r²SCAN+rVV10 gives In3PSb2 (space group I4/mmm, No. 139) (remark: doubtful: it includes the strain energy of another functional's geometry) an E_f of -0.01 eV atom⁻¹.
DFT-PBE predicts that VTaO5 (space group Pm, No. 6) has an E_f of -2.49 eV atom⁻¹.
rev-vdW-DF2 predicts that ScInPCl (space group P4mm, No. 99) has an E_f of -0.86 eV atom⁻¹.
DFT (r2SCAN) gives VWSe4 (space group P-6m2, No. 187) (remark: doubtful: it includes the strain energy of another functional's geometry) an E_f of -0.71 eV atom⁻¹.